According to r2SCAN+rVV10, Rb₃Sc₃PaTe₈ (R3̄m) has a zz component of the Rb electric-field-gradient tensor in its principal axis system of -3.82 ×10²¹ V/m², a (Vxx − Vyy)/Vzz at the Rb site of 0.60, a magnitude of the Rb quadrupole coupling constant of 12.3 MHz, a highest ν_NQR(Rb) of 6.53 MHz, a zz component of the Sc electric-field-gradient tensor in its principal axis system of -0.31 ×10²¹ V/m² and a (Vxx − Vyy)/Vzz at the Sc site of 0.63.
According to r2SCAN+rVV10, La₄AgSe₂S (P2/m) has a zz component of the Ag electric-field-gradient tensor in its principal axis system of -6.29 ×10²¹ V/m², a (Vxx − Vyy)/Vzz at the Ag site of 0.22, a zz component of the S electric-field-gradient tensor in its principal axis system of -0.65 ×10²¹ V/m², a (Vxx − Vyy)/Vzz at the S site of 0.97, a magnitude of the S quadrupole coupling constant of 1.10 MHz and a highest ν_NQR(S) of 0.628 MHz.
At the DFT (r2SCAN) level, C15 TaCo2 (Fd-3m) shows a zz component of the Ta electric-field-gradient tensor in its principal axis system of 0.00 ×10²¹ V/m², a zz component of the Co electric-field-gradient tensor in its principal axis system of -3.67 ×10²¹ V/m², a (Vxx − Vyy)/Vzz at the Co site of 0.00, a magnitude of the Co quadrupole coupling constant of 37.2 MHz and a highest ν_NQR(Co) of 7.98 MHz.
According to r2SCAN+U, Ca₂TiTaO₆ (C2/m) has a zz component of the Ca electric-field-gradient tensor in its principal axis system of -2.45 ×10²¹ V/m², a (Vxx − Vyy)/Vzz at the Ca site of 0.45, a magnitude of the Ca quadrupole coupling constant of 2.42 MHz, a highest ν_NQR(Ca) of 0.508 MHz, a zz component of the Ti electric-field-gradient tensor in its principal axis system of 5.97 ×10²¹ V/m² and a (Vxx − Vyy)/Vzz at the Ti site of 0.07.
At the DFT (r2SCAN) level, ordered Zr₀.₅Ti₀.₅Si₂ (Amm2) shows a zz component of the Zr electric-field-gradient tensor in its principal axis system of 1.21 ×10²¹ V/m², a (Vxx − Vyy)/Vzz at the Zr site of 0.62, a magnitude of the Zr quadrupole coupling constant of 5.16 MHz, a highest ν_NQR(Zr) of 1.45 MHz, a zz component of the Ti electric-field-gradient tensor in its principal axis system of -0.93 ×10²¹ V/m² and a (Vxx − Vyy)/Vzz at the Ti site of 0.45.
According to r2SCAN+rVV10, ordered K₀.₅Na₀.₅BaI₃ (R3) has a zz component of the K electric-field-gradient tensor in its principal axis system of 0.36 ×10²¹ V/m², a (Vxx − Vyy)/Vzz at the K site of 0.00, a magnitude of the K quadrupole coupling constant of 0.530 MHz, a highest ν_NQR(K) of 0.265 MHz, a zz component of the Na electric-field-gradient tensor in its principal axis system of 0.03 ×10²¹ V/m² and a (Vxx − Vyy)/Vzz at the Na site of 0.00.
According to r2SCAN+rVV10, ordered KNa₀.₅Li₀.₅Te (Ibam) has a zz component of the K electric-field-gradient tensor in its principal axis system of 0.72 ×10²¹ V/m², a (Vxx − Vyy)/Vzz at the K site of 0.25, a magnitude of the K quadrupole coupling constant of 1.05 MHz, a highest ν_NQR(K) of 0.528 MHz, a zz component of the Na electric-field-gradient tensor in its principal axis system of -0.31 ×10²¹ V/m² and a (Vxx − Vyy)/Vzz at the Na site of 0.68.
At the DFT (r2SCAN) level, Y12Ni6Pt (Im-3) shows a zz component of the Pt electric-field-gradient tensor in its principal axis system of 0.00 ×10²¹ V/m².